alpha-quartz GeO2 in P3121, Si on Ge's site next to Y on Ge's site, charge 0, spin 1/2, about C1 symmetry, nucleus: Ge with 4 O at 1.70 to 1.77 Å, 4.04 Å from the atom with the most spin by HSE06 (remark: a lower, rearranged state exists; the isotropic part lacks core polarization) => germanium-73 hyperfine tensor eigenvalue closest to zero 1.07 MHz, ⁷³Ge A-tensor principal component (second largest in magnitude) 1.26 MHz, principal component of A(⁷³Ge) with the largest absolute value 1.33 MHz